Calculated properties

r2SCAN+D3(BJ) gives ordered SbSeBr₀.₇₅Cl₀.₂₅ [Cm, No. 8] a directionally averaged hole effective mass (harmonic mean) of 0.851 mₑ, a max. Γ phonon freq. (computed cell) of 225.8 cm-1 and a mixing energy relative to SbSeCl and SbSeBr in the P63mc structure of 0.854 meV/atom.